Simulation summary

| Crystal | Symmetry | Case | Functional | Calculated band gap [eV] |
|---|---|---|---|---|
| C4H6N4O3Se2 | P-1 | -2.4% biaxial (100) strain at constant perpendicular cell length | HISS | 4.57 |
| Y3ScO6 | R3 | +1.6% uniaxial strain along [0001], other dimensions held | r²SCAN | 5.17 |
| MoNi9As2 | P4/mmm | same cell size and shape as MoNi9Sb2 | v2-sregTM | 0.00 |
| B7N3P3As | Imm2 | at 4 GPa | HSE | 1.08 |